crystal  case  functional  remark  C_Q(¹⁷O) [MHz]
amorphous phase of InGaZnO4 (3 K/ps quench)  O atom (bonded to 2 In and 1 Ga; 3.02 Å from the defect) at an O vacancy holding two H (charge +2; as one H on metal and a hydroxyl; the missing O was bonded to 2 In and 1 Zn; nearest metals In at 2.1 Å, Zn at 2.1 Å, In at 2.2 Å, Ga at 2.9 Å and Zn at 3.4 Å)  LAK on r2SCAN geometries  such values missed their lab check; a learned potential made the glass  4.64